An O atom (bonded to 3 In and 1 Ga at 1.85 to 2.31 Å) in amorphous In-Ga-Zn oxide (In:Ga:Zn = 2:3:1) (defect-free, quenched sample 1) was studied in HSE06 on r2SCAN geometries (remark: such values missed their lab check; a learned potential made the glass), where its quadrupole coupling C_Q of ¹⁷O equals 2.81 MHz.
An O atom (bonded to 3 In and 1 Zn; 3.90 Å from the defect) at interstitial H (charge +1; as a hydroxyl; nearest metals Zn at 2.5 Å, In at 2.6 Å, Zn at 2.6 Å, Zn at 2.6 Å and Zn at 2.6 Å) in amorphous In-Zn mixed oxide with a molar In-to-Zn ratio of 1:3 was studied in LAK on r2SCAN geometries (remark: such values missed their lab check; a learned potential made the glass; the sign means little, as η is near 1), where its quadrupole coupling C_Q of ¹⁷O equals -1.75 MHz.